[HSEsol] ordered BeCd0.5Hg0.5Se2 [I-42m, no. 121]: average volume per atom = 22 Å³ per atom